Computed values

Ru (0001), bare, reaction Hf(NMe2)4 → Hf(NMe2)3* + NMe2* (Hf(NMe2)4 = tetrakis(dimethylamido)hafnium) at a full inhibitor layer of ethanethiol (bound by EtSH → C2H5S* + ½ H2; 6.3 per nm²), less one molecule per cell,, 1.57 nm² surface unit cell, gas-phase pressure of 10 Pa / transition-state theory on r²SCAN+rVV10 (remark: not checked against measurements; a structure isn't fully relaxed; from a constrained structure, not a true saddle; the inhibitors move aside, over an unknown barrier; with estimated vibrations) / lg(A/s⁻¹) for the forward reaction of the adsorbed reactant, T = 250 °C: 8.6 / log10 k_fwd (k_fwd in s⁻¹, adsorbed reactant) at 250 °C: -22.7
methylated amorphous SiO2 (a model of SiOCH), with 2.8 Si-CH3 and 1.4 OH per nm², reaction [C2H3O2]* + HfCl4 → Cl* + [C2H3O2]HfCl3 at a full inhibitor layer of acetic acid (bound by AcOH + OH* → C2H3O2* + H2O; 0.7 per nm²), 1.45 nm² cell, gas at 10 Pa / transition-state theory on r²SCAN+rVV10 (remark: not checked against measurements; one patch of a glass that a learned potential made; the slab may have a lower form; with estimated vibrations) / lg(A/s⁻¹) for the forward reaction of the adsorbed reactant, T = 250 °C: 11.6 / log10 k_fwd (k_fwd in s⁻¹, adsorbed reactant) at 250 °C: -1.2
a-Si3N4 slab terminated by NH2 (4.3 nm⁻²) and NH (4.3 nm⁻²), reaction N-H* + MoO2(acac)2 → N-MoO(OH)(acac)2* (MoO2(acac)2 = bis(acetylacetonato)dioxomolybdenum), 2.33 nm² surface unit cell, gas-phase pressure of 10 Pa / transition-state theory on r²SCAN+rVV10 (remark: this method missed its lab check on sticking probabilities; its edge-sharing tetrahedra may be unusually reactive; one patch of a glass that a learned potential made; the slab has a lower form; with estimated vibrations) / lg(A/s⁻¹) for the forward reaction of the adsorbed reactant, T = 250 °C: 12.6 / log10 k_fwd (k_fwd in s⁻¹, adsorbed reactant) at 250 °C: 5.0